When a surface Ru atom (bonded to 8 Al and 6 Ru; 2.1 Å below the surface's top heavy atom; one of 8 alike) of clean RuAl(110) is calculated with PBEsol ΔSCF on r2SCAN+rVV10 geometries (remark: its lab check passed, but had no case like this), the Ru 3d5/2 chemical shift referenced to the substrate's own Ru 3d5/2 line is 0.14 eV.